DFT results

Formula, Space group, Case, Theory, Remark, Result
h-PRuZr, -, -, PBEsol, "doubtful: the average over energy may be far from the value at the Fermi level itself, and can even change the other way", density of electronic states g(E) within roughly 0.2 eV on either side of the Fermi level 0.634 states/eV per atom
Au2CoSn, P4/mmm, -, HSE06, "doubtful: the run may have ended in a false, metastable or unconverged electronic or spin state", density of electronic states g(E) within roughly 0.2 eV on either side of the Fermi level 0.404 states/eV per atom; spin polarization around the Fermi energy -47.80 %; largest local spin magnetic moment μ_spin 2.341 Bohr magnetons
orthorhombic Ge6MoV2, C222, -, WC, -, density of electronic states g(E) within roughly 0.2 eV on either side of the Fermi level 0.529 states/eV per atom
CoAlNO, Pmc21, -, LDA, not the ground state, density of electronic states g(E) within roughly 0.2 eV on either side of the Fermi level 0.880 states/eV per atom; spin polarization around the Fermi energy -84.36 %; largest local spin magnetic moment μ_spin 2.458 Bohr magnetons
rhombohedral Cu3Pt2, R-3m, -, rVV10, -, density of electronic states g(E) within roughly 0.2 eV on either side of the Fermi level 0.494 states/eV per atom
tetragonal Au3Ni, I4/mmm, -, PBEsol+SOC, "doubtful: the average over energy may be far from the value at the Fermi level itself, and can even change the other way", density of electronic states g(E) within roughly 0.2 eV on either side of the Fermi level 0.584 states/eV per atom
tetragonal Pt4Sc5Sn, P4/mmm, [100] axis strained uniaxially by +1.6%, SCAN, -, density of electronic states g(E) within roughly 0.2 eV on either side of the Fermi level 0.540 states/eV per atom
hexagonal AuSc2Si3, P-6m2, -, r2SCAN, doubtful: it relaxed to a cell whose proportions differ from the given one's by over 8%, density of electronic states g(E) within roughly 0.2 eV on either side of the Fermi level 0.415 states/eV per atom
hexagonal Pt2Si3, P63/mmc, under an applied pressure of 8 GPa, HSE06, -, density of electronic states g(E) within roughly 0.2 eV on either side of the Fermi level 0.197 states/eV per atom
cubic Te, Pm-3m, under an applied pressure of 1.5 GPa, rSCAN, -, density of electronic states g(E) within roughly 0.2 eV on either side of the Fermi level 0.522 states/eV per atom; average Fermi velocity 16.65 10⁵ m/s
rhombohedral Bi3S4, R-3m, "+1.6% equibiaxial strain in (0001), other strain components zero", vdW-DF-cx, -, density of electronic states g(E) within roughly 0.2 eV on either side of the Fermi level 0.331 states/eV per atom
cubic CuLuO3, Pm-3m, -, vdW-DF-cx, -, density of electronic states g(E) within roughly 0.2 eV on either side of the Fermi level 0.199 states/eV per atom